First-principles data

orthorhombic Cr$_2$HfN (Amm2, orthorhombic) by HSE06 hybrid DFT (remark: doubtful) → maximum atom-resolved spin moment 3.304 μ_B
tetragonal Ag$_8$Ni (I4/mmm, tetragonal) by EAM (force field) (remark: without LO-TO splitting) → highest-frequency Γ mode without LO–TO splitting 165 cm-1
cubic Ca$_3$MgO (Pm$\bar{3}$m, cubic) by DFT (PBEsol) → density of states within about 0.2 eV of the Fermi energy 0.592 states/eV per atom
orthorhombic AlCo$_3$Cu$_2$ (Amm2, orthorhombic) by MACE-MPA-0 (machine-learned potential) → lowest optical-branch frequency at the BZ center (negative for an imaginary mode) 129.0 cm-1
monoclinic C$_8$H$_4$N$_2$ (P2$_1$/c, monoclinic), at 1.5 gigapascals by HSE06+D3 → longest center-to-vertex distance in the H coordination polyhedron 1.080 Å, relative volume variation -9.544 %
Hf2TiSiC4 (P3m1), P3m1 order with 30% unlike pairs by r2SCAN meta-GGA → E$_{form}$ -0.3 eV/atom
Hf3Te2 (I4/mmm), -1.2% biaxial strain in the (001) plane by HSE06+D3(BJ) → density of states within about 0.2 eV of the Fermi energy 0.283 states/eV per atom, total energy per atom referenced to zero strain 5.574 meV/atom, average of the two in-plane principal stresses (tension taken as positive) -3.318 GPa
Ca3Y (Cmmm) by r2SCAN meta-GGA → longest center-to-vertex distance in the Ca coordination polyhedron 4.448 Å
monoclinic Au$_5$Bi$_2$CoCu$_4$ (Cm, monoclinic) by DFT (PBEsol) (remark: not the ground state) → magnetic moment per atom 0.1 μB/atom
trigonal HfS$_6$SnZr (P3m1, trigonal) by BEEF-vdW → elastic constant C$_{13}$ 5.14 GPa, elastic constant C$_{33}$ 19.96 GPa, elastic constant C$_{44}$ 3.89 GPa, Voigt-Reuss-Hill Poisson ratio ν$_{VRH}$ 0.240
tetragonal AgCsNa$_2$O$_2$ (I4/mmm, tetragonal) by HSE06 hybrid DFT → calculated minimum direct energy gap 3.579 eV
tetragonal MgRhSc$_2$ (P4/mmm, tetragonal) by r2SCAN meta-GGA → density of states within about 0.2 eV of the Fermi energy 0.697 states/eV per atom, G$_{Hill}$ 29.74 GPa, Young's modulus E in the Hill approximation 78.31 GPa, elastic constant C$_{11}$ 115.7 GPa, elastic constant C$_{12}$ 71.06 GPa, elastic constant C$_{13}$ 60.15 GPa
WNi3 (P63/mmc), +1.2% biaxial strain in the (11-20) plane by v2-sregTM → calculated VBM–CBM gap 0.0 eV
rhombohedral Al$_5$AsIn$_2$Sb$_6$ (R3m, rhombohedral), biaxially strained by -1.5% in the (0001) plane by DFT (PBEsol) (remark: doubtful: the gap is so narrow that the bands may be crossed or inverted) → calculated minimum direct energy gap 0.053 eV
tetragonal Al$_2$CoNb (I4/mmm, tetragonal), magnetic moments reversed on every other (001) plane by DFT (PBEsol) → density of states within about 0.4 eV of the Fermi energy 1.103 states/eV per atom, maximum atom-resolved spin moment 0.681 μ_B, total energy with respect to the ferromagnetically initialised solution 6.42 meV per Co atom
cubic AsBaO$_3$ (Fm$\bar{3}$m, cubic) by DFT (PBEsol) → hole effective mass (harmonic mean over directions) 0.616 mₑ
MoSe3 (Imma) by r2SCAN meta-GGA → volume 23 Å³/atom
Ta7Cr (I4/mmm), on the lattice of V7Cr by r2SCAN meta-GGA → elastic constant C$_{33}$ 698.5 GPa, elastic constant C$_{44}$ 115.8 GPa, Voigt-Reuss-Hill Poisson ratio ν$_{VRH}$ 0.394, aggregate compressional wave velocity V$_P$ 5.692 km/s, transverse wave speed c$_T$ in a polycrystalline solid 2.377 km/s, Debye temperature (elastic) 340.6 K
tetragonal Al$_2$MgNi$_5$ (I4/mmm, tetragonal), fixed MgPt$_5$Al$_2$ cell by v2-sregTM (remark: doubtful: the average over energy may be far from the value at the Fermi level itself, and can even change the other way) → density of states within about 0.2 eV of the Fermi energy 0.753 states/eV per atom
tetragonal As$_4$CdGeIn$_2$ (I$\bar{4}$2m, tetragonal) by MACE-MPA-0 (machine-learned potential) → G$_{Hill}$ 20.14 GPa, Young's modulus E in the Hill approximation 53.53 GPa, elastic constant C$_{11}$ 71.14 GPa, elastic constant C$_{12}$ 45.55 GPa, elastic constant C$_{13}$ 43.89 GPa, elastic constant C$_{33}$ 62.55 GPa
orthorhombic Al$_4$PtRh$_3$ (Pmmm, orthorhombic) by r2SCAN meta-GGA → volume 14 Å³/atom
SrBi2O4 (C2/m), -1% biaxial strain in the (100) plane by MACE-MPA-0+D3(BJ) (machine-learned potential) → total energy per atom referenced to zero strain 0.975 meV/atom, average of the two in-plane principal stresses (tension taken as positive) -0.875 GPa
monoclinic Co$_3$FeSi$_2$ (C2/m, monoclinic), ordered C2/m structure with 41% unlike-atom pairs by PET-OMat-S (machine-learned potential) → E$_{form}$ -0.4 eV/atom
rhombohedral BrI$_6$K (R$\bar{3}$m, rhombohedral) by HSE06 hybrid DFT (remark: doubtful: the step to a band edge, which was taken from another method's bands, may not hold here) → calculated VBM–CBM gap 1.8 eV